HI on Cl-precovered Ru(0001) (5.9 Cl/nm²), 1.02 nm² of surface per periodic cell / rev-vdW-DF2 / shortest bond from adsorbate I to surface Ru: 2.71 Å / I-H bond length within the adsorbate: 1.67 Å